Simulation summary

Compound; Symmetry; System; Theory; Remark; Result
monoclinic ZrO2; #14; Ni-on-Zr substitution, charge +1, spin 1/2, about C1 symmetry, nucleus: Zr with 7 O at 2.04 to 2.42 Å, 2.42 Å from the atom with the most spin; PBEsol on HSE06 geometries; a lower, rearranged state exists; atomic spin population (Voronoi partitioning) -0.009 electrons
amorphous In-Ga-Zn-O (In:Ga:Zn = 1:1:4); -; undefected; r²SCAN with semicore states; "such values missed their lab check, which had only other elements; a learned potential made the glass"; "per-sample mean magnitude of the ¹¹⁵In nuclear quadrupole coupling constant C_Q, averaged across 6 quenched samples 221 MHz; smallest site-averaged ¹¹⁵In C_Q magnitude among 6 quenched models 188 MHz; average magnitude of the ¹¹⁵In quadrupole coupling constant C_Q, highest of 6 melt-quenched structures 256 MHz; 1σ quench-to-quench scatter of the mean absolute C_Q of ¹¹⁵In (6 quenched samples) 23 MHz"